Calculations on Sc3Y2N5 [R-3m, #166] (+1% biaxial strain parallel to (0001)) with PET-OMat-S+D3(BJ) (machine-learned potential) yield a cell volume per atom of 12.7 Å³ per atom.